Simulation summary

We ran PBE0-D3(BJ) on the gas-phase reaction BiH2(CF3) → BiH + CHF3 and found that its modulus of the imaginary harmonic frequency of the transition structure is 1113 cm⁻¹, its r‡(Bi···H), breaking is 1.845 Å, its r‡(Bi···C), breaking is 2.633 Å and its C···H separation in the TS structure for the nascent bond is 1.463 Å.

When the F_i-P_C complex in 4H-carborundum (space group P6_3mc, #186) (4H polytype, charge 0, on the C site with 4 Si at 1.88 to 1.90 Å, atom: F with 3 Si at 1.88 to 2.01 Å, 1 P at 2.25 Å and 5 C at 2.28 to 2.34 Å, part of the defect) is calculated with PBEsol ΔSCF on r2SCAN geometries (remark: such values missed their lab check, which had only other elements), the F 1s XPS chemical shift vs. F on the C site (q = +1) is -2.37 eV.

When an O vacancy with added N near the interface of amorphous SiO2 on amorphous InGaZnO4 (2.2 Å into the amorphous InGaZnO4 from interface 1) is calculated with HSE (remark: one site in one model; a lower structure may be missing; a nearby site is lower; a lower state of another sort isn't counted; includes a wider rearrangement of the stack; an unsure charge correction; not checked against measurements), the E_b(N) at E_F = E_V of a-InGaZnO4 (vs. free N atom, E_b > 0 means bound) is 5.69 eV and the dissociation energy for release of a free N atom, E_F at midgap of a-InGaZnO4 is 3.06 eV.

When the ligand transfer F* + AlCl(CH3)2 → CH3* + AlFCl(CH3), which hands CH3 to a top Sn atom (originally bonded to 5 O and 1 F) on fluorinated rutile SnO2(110), with 9.3 F per nm² (1.29 nm² cell) is calculated with RPBE//r2SCAN+rVV10 (remark: not checked against measurements; other bonds change too; sensitive to the slab's thickness), the reaction energy from the separated reactants to the separated products is -1.29 eV, the ΔE from separated reactants to adsorbed products, prior to desorption is -0.98 eV and the ΔE_des of the gaseous product is -0.31 eV.